DFT results

We ran LAK on Al on N's site in a stack of amorphous HfO2 and amorphous SiO2 between TiN(001) electrodes with 1.7 more O per nm² (2.3 Å from the electrode's outer plane at interface 1 (with the amorphous HfO2), at a site bonded to 5 Ti, 8.6×10¹³ per cm²) (remark: one site in one model; the defect moves or rebonds away from this site; includes another atom's leaving its site; includes a wider rearrangement of the stack; not checked against measurements) and found that its formation energy at the electrode's Fermi level (against fcc Al and N2 molecules) is 4.54 eV.